First-principles data

HISS run on O-vacancy defect near the interface between SiO2 and Si(001), 0.2 Å into the Si from interface 2, at a site bonded to 2 Si (remark: one site in one model; one charge is only metastable; the same calculation in HSE06 missed its lab check) finished: transition level above valence band of Si (+2/+1) = -0.05 eV, transition level above valence band of Si (+2/0) = -0.47 eV, transition level above valence band of Si (+1/0) = -0.89 eV
HSE06 hybrid DFT run on O vacancy near the interface in HfO2/SiO2/Si(110), 2.9 Å into the amorphous HfO2 from interface 2, the first interface of SiO2 with HfO2, at a site bonded to 4 Hf (remark: one site in one model; one charge is only metastable; the defect moves or rebonds away from this site; a nearby site is lower; a lower state of another sort isn't counted; a lower structure may be missing; this method missed its lab check) finished: transition level above valence band of Si (+2/+1) = 2.87 eV, transition level below conduction band of Si (+2/+1) = -1.74 eV, transition level above valence band of amorphous SiO2 (+2/+1) = 6.58 eV, transition level below conduction band of amorphous SiO2 (+2/+1) = 0.89 eV, transition level above valence band of amorphous HfO2 (+2/+1) = 5.64 eV, transition level below conduction band of amorphous HfO2 (+2/+1) = -0.08 eV
HSE06 hybrid DFT run on an O vacancy with added H near the interface of HfO2 on Si(001), 0.3 Å into the amorphous HfO2 from interface 1, the upper (001) face of Si against HfO2 (remark: one site in one model; a metastable level; this method missed its lab check) finished: transition level above valence band of Si (0/-1) = 0.62 eV
TASK run on an N vacancy near the interface of Si3N4 on Si(001), 0.1 Å into the Si from interface 1, at a site bonded to 3 Si (remark: one site in one model; the same calculation in HSE06 missed its lab check) finished: transition level above valence band of Si (+1/0) = 0.07 eV, transition level above valence band of Si (0/-1) = 0.51 eV
r2SCAN meta-GGA run on N-vacancy defect near the interface between Si4O5N2 and Si(001), 0.1 Å into the amorphous Si4O5N2 from interface 2, at a site bonded to 3 Si (remark: one site in one model; the defect moves or rebonds away from this site; includes a wider rearrangement of the stack; the same calculation in HSE06 missed its lab check) finished: transition level above valence band of Si (+1/-1) = 0.62 eV